Simulation summary

Task: estimate the DFT-PBEsol result for a neutral interstitial H atom (H_i) in Cs2KZrOF5 [I4mm, tetragonal] (30-site supercell, all Δμ = 0 relative to the elemental phases).
Answer: formation energy E_f 1.93 eV

Q: What does DFT-PBEsol give for a neutral Tl vacancy in Tl2PdClBr3 [Amm2] (28-atom cell, from the pure elements)?
A: The formation energy E_f is 1.93 eV.

Task: estimate the TM result for neutral antisite Al on the Pu sublattice (Al_Pu) in PuAl2 [Fd-3m, cubic] (24-atom supercell, Pu-rich conditions) (remark: doubtful).
Answer: formation energy E_f 2.60 eV

Q: What does PET-MAD-S 1.6 (machine-learned potential) give for a neutral vacancy on the Ti sublattice (v_Ti) in TiV2 [Fd-3m, cubic] (24-atom supercell, Ti-rich conditions)?
A: The formation energy E_f is 4.03 eV.

Q: What does DFT (r2SCAN) give for a neutral vacancy on the Hg sublattice (V_Hg) (site 1 of 3) in Hg3Zn5S6Se2 [P3m1, trigonal] (48-site supercell, all Δμ = 0 relative to the elemental phases)?
A: The formation energy E_f is 1.71 eV.

Task: estimate the vdW-DF result for a neutral Cd vacancy (site 4 of 4) in Cd4ZnTe5 [Cm] (30-atom cell, from the pure elements) (remark: doubtful: it includes the strain energy of another functional's geometry).
Answer: formation energy E_f 1.57 eV

Q: What does DFT (LDA) give for a neutral Sc vacancy (next to 2 Ir) in Sc2IrPtIn4 [Amm2] (24-atom cell, from the pure elements) (remark: doubtful: it includes the strain energy of another functional's geometry)?
A: The formation energy E_f is 3.03 eV.

Task: estimate the SCAN result for neutral antisite Ga on the In sublattice (Ga_In) (site 1 of 2) in In2Ga3Al3Sb8 [P1, triclinic] (32-site supercell, all Δμ = 0 relative to the elemental phases) (remark: doubtful: it includes the strain energy of another functional's geometry).
Answer: formation energy E_f 0.05 eV

Q: What does DFT (r2SCAN) give for neutral interstitial Pd (Pd_i) in CaPd4Al6 [P-6m2, hexagonal] (33-site supercell, all Δμ = 0 relative to the elemental phases)?
A: The formation energy E_f is 0.34 eV.

Q: What does r²SCAN+D3(BJ) give for a neutral vacancy on the Sc sublattice (V_Sc) in MgSc2InN [P4/mmm, tetragonal] (30-site supercell, all Δμ = 0 relative to the elemental phases)?
A: The formation energy E_f is 3.56 eV.

Task: estimate the PET-OMat-S (machine-learned potential) result for a neutral vacancy on the Sb sublattice (V_Sb) in UAsSb [P4/nmm, tetragonal] (24-site supercell, all Δμ = 0 relative to the elemental phases).
Answer: formation energy E_f 1.06 eV

Q: What does WC give for a neutral Sc-on-Al antisite in YScAlInN4 [P2/m] (32-atom cell, from the pure elements) (remark: doubtful: it includes the strain energy of another functional's geometry)?
A: The formation energy E_f is -1.85 eV.

Q: What does DFT (r2SCAN) give for a neutral vacancy on the Ba sublattice (V_Ba) in BaPtAl2 [Cmcm, orthorhombic] (32-site supercell, all Δμ = 0 relative to the elemental phases)?
A: The formation energy E_f is 2.43 eV.

Q: What does PET-OMat-S (machine-learned potential) give for a neutral Si-on-Cu antisite in Cu2MnSiS4 [Pmn21] (32-atom cell, from the pure elements)?
A: The formation energy E_f is 2.24 eV.

Task: estimate the SCAN result for neutral antisite Te on the Bi sublattice (Te_Bi) in a sheet of BiSbTe3 (20-site supercell, all Δμ = 0 relative to the elemental phases) (remark: doubtful: it includes the strain energy of another functional's geometry).
Answer: formation energy E_f 1.02 eV

Q: What does hybrid DFT (HSE06) give for a neutral vacancy on the O sublattice (V_O) (site 3 of 4) in Lu2Si2O7 [P4_12_12, tetragonal] (44-site supercell, all Δμ = 0 relative to the elemental phases)?
A: The formation energy E_f is 5.96 eV.